hexagonal CoNi₃ (P6₃/mmc, #194); DFT (r2SCAN); number of electrons in occupied 3d states per Co atom: 7.7; occupied Co 3d band center relative to the Fermi level: -3.18 eV; number of electrons in occupied 3d states per Ni atom: 8.8; occupied Ni 3d band center relative to the Fermi level: -2.48 eV
MgRhBi (F-43m); DFT (r2SCAN); number of electrons in occupied 4d states per Rh atom: 8.7; occupied Rh 4d band center relative to the Fermi level: -2.16 eV; number of electrons in occupied 6s states per Bi atom: 1.8; occupied Bi 6s band center relative to the Fermi level: -11.38 eV; number of electrons in occupied 6p states per Bi atom: 3.7; occupied Bi 6p band center relative to the Fermi level: -3.34 eV
rhombohedral La₂Cu₁₅Ag₂ (R3̄m, #166); DFT (r2SCAN); number of electrons in occupied 4d states per Ag atom: 9.8; occupied Ag 4d band center relative to the Fermi level: -5.49 eV
TaRh2Te6 (C2/m); r2SCAN+rVV10; number of electrons in occupied 4d states per Rh atom: 8.3; occupied Rh 4d band center relative to the Fermi level: -2.86 eV; number of electrons in occupied 5d states per Ta atom: 4.1; occupied Ta 5d band center relative to the Fermi level: -2.66 eV; number of electrons in occupied 5s states per Te atom: 1.8; occupied Te 5s band center relative to the Fermi level: -11.72 eV
cubic CaLa₃Fe (Pm3̄m, #221); DFT (r2SCAN); number of electrons in occupied 5d states per La atom: 2.4; occupied La 5d band center relative to the Fermi level: -1.27 eV; number of electrons in occupied 4f states per La atom: 0.1; occupied La 4f band center relative to the Fermi level: -0.98 eV; number of electrons in occupied 3d states per Fe atom: 6.9; occupied Fe 3d band center relative to the Fermi level: -1.67 eV
triclinic C₂₆H₄₈N₂O₄ (P1̄, #2); r2SCAN+rVV10; number of electrons in occupied 2p states per N atom: 3.6; normalized first moment of the occupied N 2p projected density of states about the VBM: -4.12 eV
tetragonal ZrMo (P4/nmm, #129); DFT (r2SCAN); number of electrons in occupied 4d states per Zr atom: 3.1; occupied Zr 4d band center relative to the Fermi level: -1.59 eV; number of electrons in occupied 4d states per Mo atom: 5.2; occupied Mo 4d band center relative to the Fermi level: -2.22 eV
monoclinic Tl₃Ba₂NpTe₆ (C2/m, #12); r2SCAN+rVV10; number of electrons in occupied 6s states per Tl atom: 1.9; occupied Tl 6s band center relative to the Fermi level: -4.49 eV; number of electrons in occupied 6p states per Tl atom: 1.2; number of electrons in occupied 5p states per Ba atom: 6.0; occupied Ba 5p band center relative to the Fermi level: -12.93 eV; number of electrons in occupied 6d states per Np atom: 2.4
C11H14N2O3 (P1); r2SCAN+rVV10; number of electrons in occupied 2p states per C atom: 2.7; normalized first moment of the occupied C 2p projected density of states about the VBM: -5.64 eV; number of electrons in occupied 1s states per H atom: 0.7; normalized first moment of the occupied H 1s projected density of states about the VBM: -6.06 eV; number of electrons in occupied 2p states per O atom: 4.3; normalized first moment of the occupied O 2p projected density of states about the VBM: -4.57 eV
Al2Am6SiS14 (P3); DFT (r2SCAN); number of electrons in occupied 3p states per Al atom: 1.6; number of electrons in occupied 6d states per Am atom: 1.9; number of electrons in occupied 5f states per Am atom: 6.4; normalized first moment of the occupied Am 5f projected density of states about the VBM: -0.88 eV; number of electrons in occupied 3p states per Si atom: 2.1; number of electrons in occupied 3p states per S atom: 4.6
orthorhombic Ta₂NiB₂ (Immm, #71); DFT (r2SCAN); number of electrons in occupied 5d states per Ta atom: 4.0; occupied Ta 5d band center relative to the Fermi level: -3.02 eV; number of electrons in occupied 3d states per Ni atom: 8.7; occupied Ni 3d band center relative to the Fermi level: -2.75 eV; number of electrons in occupied 2p states per B atom: 2.6; occupied B 2p band center relative to the Fermi level: -4.20 eV
monoclinic RbHg₂Cl₅ (P2₁/m, #11); r2SCAN+rVV10; number of electrons in occupied 4p states per Rb atom: 6.0; normalized first moment of the occupied Rb 4p projected density of states about the VBM: -8.83 eV; number of electrons in occupied 5d states per Hg atom: 9.9; normalized first moment of the occupied Hg 5d projected density of states about the VBM: -5.34 eV; number of electrons in occupied 3p states per Cl atom: 5.6; normalized first moment of the occupied Cl 3p projected density of states about the VBM: -1.52 eV
orthorhombic Zr₂Zn₂In (Cmmm, #65); DFT (r2SCAN); number of electrons in occupied 4d states per Zr atom: 3.4; occupied Zr 4d band center relative to the Fermi level: -1.58 eV; number of electrons in occupied 3d states per Zn atom: 9.9; occupied Zn 3d band center relative to the Fermi level: -7.25 eV; number of electrons in occupied 5s states per In atom: 1.2; occupied In 5s band center relative to the Fermi level: -6.05 eV
Hg2SO4 (P2/c); r2SCAN+rVV10; number of electrons in occupied 5d states per Hg atom: 9.9; normalized first moment of the occupied Hg 5d projected density of states about the VBM: -5.15 eV; number of electrons in occupied 3p states per S atom: 1.2; normalized first moment of the occupied S 3p projected density of states about the VBM: -6.65 eV; number of electrons in occupied 2p states per O atom: 4.9; normalized first moment of the occupied O 2p projected density of states about the VBM: -3.57 eV
tetragonal Mg₅Ag₃ (I4/mmm, #139); DFT (r2SCAN); number of electrons in occupied 4d states per Ag atom: 9.9; occupied Ag 4d band center relative to the Fermi level: -5.39 eV
tetragonal LaY₂ScO (P4/mmm, #123); DFT (r2SCAN); number of electrons in occupied 5d states per La atom: 2.5; occupied La 5d band center relative to the Fermi level: -1.09 eV; number of electrons in occupied 4f states per La atom: 0.1; occupied La 4f band center relative to the Fermi level: -1.33 eV; number of electrons in occupied 4d states per Y atom: 1.9; occupied Y 4d band center relative to the Fermi level: -1.35 eV
Y2RhAu (P4/mmm); DFT (r2SCAN); number of electrons in occupied 4d states per Y atom: 2.1; occupied Y 4d band center relative to the Fermi level: -2.53 eV; number of electrons in occupied 4d states per Rh atom: 8.4; occupied Rh 4d band center relative to the Fermi level: -2.22 eV; number of electrons in occupied 5d states per Au atom: 9.5; occupied Au 5d band center relative to the Fermi level: -5.35 eV
tetragonal Zr₂CoPt₃Si₄ (P4̄m2, #115); DFT (r2SCAN); number of electrons in occupied 4d states per Zr atom: 3.1; occupied Zr 4d band center relative to the Fermi level: -2.68 eV; number of electrons in occupied 3d states per Co atom: 7.9; occupied Co 3d band center relative to the Fermi level: -2.27 eV; number of electrons in occupied 5d states per Pt atom: 8.9; occupied Pt 5d band center relative to the Fermi level: -5.04 eV
Tl3In4GaI8 (R-3m); r2SCAN+rVV10; number of electrons in occupied 4s states per Ga atom: 2.0; normalized first moment of the occupied Ga 4s projected density of states about the VBM: -4.23 eV; number of electrons in occupied 4p states per Ga atom: 1.0; number of electrons in occupied 5p states per I atom: 5.2; normalized first moment of the occupied I 5p projected density of states about the VBM: -2.56 eV
trigonal SrPtPuO₆ (P3̄1c, #163); DFT (r2SCAN); number of electrons in occupied 5d states per Pt atom: 7.5; normalized first moment of the occupied Pt 5d projected density of states about the VBM: -4.21 eV; number of electrons in occupied 6d states per Pu atom: 1.5; normalized first moment of the occupied Pu 6d projected density of states about the VBM: -4.45 eV; number of electrons in occupied 5f states per Pu atom: 4.8; normalized first moment of the occupied Pu 5f projected density of states about the VBM: -1.97 eV
hexagonal YSc₂Al₆ (P6/mmm, #191); DFT (r2SCAN); number of electrons in occupied 4d states per Y atom: 2.5; occupied Y 4d band center relative to the Fermi level: -2.21 eV; number of electrons in occupied 3d states per Sc atom: 2.0; occupied Sc 3d band center relative to the Fermi level: -1.67 eV; number of electrons in occupied 3p states per Al atom: 2.3; occupied Al 3p band center relative to the Fermi level: -3.06 eV
tetragonal LaRhPdSbAs (P4/nmm, #129); DFT (r2SCAN); number of electrons in occupied 4s states per As atom: 1.6; occupied As 4s band center relative to the Fermi level: -11.52 eV; number of electrons in occupied 4p states per As atom: 3.6; occupied As 4p band center relative to the Fermi level: -3.62 eV
SrCuZnGa (R3m); DFT (r2SCAN); number of electrons in occupied 4p states per Ga atom: 3.3; occupied Ga 4p band center relative to the Fermi level: -2.45 eV
CdZnAsBr (R3m); r2SCAN+rVV10; number of electrons in occupied 4p states per As atom: 4.5; occupied As 4p band center relative to the Fermi level: -2.58 eV; number of electrons in occupied 4p states per Br atom: 5.6; occupied Br 4p band center relative to the Fermi level: -4.76 eV